Calculated properties

A neutral indium vacancy defect in InCuGa2O4 [C2/m, no. 12] (32-atom cell, μ_i = μ_i(pure element)) was studied in DFT-LDA (remark: doubtful: it includes the strain energy of another functional's geometry), where its formation energy equals 0.9 eV. Within MACE-MPA-0 (machine-learned potential), neutral manganese on the platinum site (next to 2 Mn and 10 Pt) in MnPt8 [I4/mmm, no. 139] (platinum-rich, 27 atoms/cell) is found to have a formation energy of 0.5 eV. Neutral arsenic on the gallium site (site 1 of 2) in In4Ga2PAs5 [Pm, no. 6] (24-atom cell, μ_i = μ_i(pure element)) was studied in GGA-PBEsol, where its formation energy equals 1.7 eV. Within HSE, a neutral palladium vacancy defect in Sc5Pd2As [Fmmm, no. 69] (32-atom cell, μ_i = μ_i(pure element)) (remark: doubtful: it includes the strain energy of another functional's geometry) is found to have a formation energy of 2.8 eV. Neutral hafnium on the niobium site in HfNbRh6 [P4/mmm, no. 123] (32-atom cell, μ_i = μ_i(pure element)) was studied in PET-OMat-S (machine-learned potential), where its formation energy equals -0.9 eV. The neutral copper interstitial in ZnIrF6 [R-3, no. 148] (32-atom cell, μ_i = μ_i(pure element)) was studied in MACE-MPA-0 (machine-learned potential), where its formation energy equals 0.3 eV. The neutral hydrogen interstitial in AgPbSeF [P4/nmm, no. 129] (32-atom cell, μ_i = μ_i(pure element)) was studied in GGA-PBEsol, where its formation energy equals 1.3 eV. Within GGA-PBEsol, a neutral germanium vacancy defect (site 7 of 11) in Sn3Ge11 [R3m, no. 160] (germanium-rich, 42 atoms/cell) is found to have a formation energy of 1.0 eV. Within GGA-PBEsol, the neutral nitrogen interstitial in ZrPtNi4 [F-43m, no. 216] (24-atom cell, μ_i = μ_i(pure element)) is found to have a formation energy of 1.3 eV. A neutral Cl vacancy (site 2 of 2) in KLaIn2Cl6 [R3] (30-atom cell, from the pure elements) was studied in r²SCAN, where its formation energy equals 3.9 eV. Within HSE, neutral interstitial tellurium in BaCuCrTe3 [P2_1/m, no. 11] (24-atom cell, μ_i = μ_i(pure element)) (remark: doubtful: it includes the strain energy of another functional's geometry) is found to have a formation energy of 0.8 eV. A neutral molybdenum vacancy defect in MoPd2 [I4/mmm, no. 139] (palladium-rich, 27 atoms/cell) was studied in r²SCAN, where its formation energy equals 1.4 eV. Within HSE, a neutral platinum vacancy defect in PtPdCu6 [P4/mmm, no. 123] (32-atom cell, μ_i = μ_i(pure element)) (remark: doubtful: it includes the strain energy of another functional's geometry) is found to have a formation energy of 1.8 eV. Neutral aluminum on the titanium site (next to 6 Al, 4 Pd and 4 Ti) in Ti3Pd2Al2 [R-3m, no. 166] (28-atom cell, μ_i = μ_i(pure element)) was studied in SOGGA (remark: doubtful: it includes the strain energy of another functional's geometry), where its formation energy equals -0.6 eV. Within GGA-PBEsol, the neutral helium interstitial in RbGeO6I [P312, no. 149] (27-atom cell, μ_i = μ_i(pure element)) is found to have a formation energy of 0.1 eV. Within r²SCAN, neutral iridium on the lanthanum site in La2IrAu3Al4 [P-4m2, no. 115] (30-atom cell, μ_i = μ_i(pure element)) is found to have a formation energy of 4.2 eV. A neutral Au vacancy (next to 1 Co, 1 Cu and 6 Sn) in CoAu2Cu3Sn6 [P3m1] (36-atom cell, from the pure elements) was studied in HSE (remark: doubtful: it includes the strain energy of another functional's geometry), where its formation energy equals 1.2 eV. Within GGA-PBEsol, a neutral scandium vacancy defect (14-fold site) in Sc3RuPt2 [P4/mmm, no. 123] (24-atom cell, μ_i = μ_i(pure element)) (remark: doubtful) is found to have a formation energy of 3.7 eV. Within MACE-MPA-0 (machine-learned potential), neutral indium on the gallium site (site 2 of 5) in In3Ga5Se6S2 [Pm, no. 6] (32-atom cell, μ_i = μ_i(pure element)) (remark: doubtful: it includes the strain energy of another functional's geometry) is found to have a formation energy of 0.4 eV. Neutral titanium on the silver site in TiAgAl2 [P4/mmm, no. 123] (32-atom cell, μ_i = μ_i(pure element)) was studied in SCAN (remark: doubtful: it includes the strain energy of another functional's geometry), where its formation energy equals 0.1 eV. Within r²SCAN, a neutral platinum vacancy defect in VPtS4 [C2/m, no. 12] (36-atom cell, μ_i = μ_i(pure element)) (remark: doubtful: it includes the strain energy of another functional's geometry) is found to have a formation energy of 3.5 eV. The neutral hydrogen interstitial in K2IrF6 [P-3m1, no. 164] (27-atom cell, μ_i = μ_i(pure element)) was studied in HSE (remark: doubtful: it includes the strain energy of another functional's geometry), where its formation energy equals -0.1 eV. Within mBEEF, neutral tin on the silver site (site 1 of 2) in Ag6InSn [P-6m2, no. 187] (24-atom cell, μ_i = μ_i(pure element)) (remark: doubtful: it includes the strain energy of another functional's geometry) is found to have a formation energy of 0.6 eV. A neutral germanium vacancy defect (5-fold site) in Sr2Au4ZnGe3 [P-4m2, no. 115] (30-atom cell, μ_i = μ_i(pure element)) was studied in r²SCAN, where its formation energy equals 1.0 eV.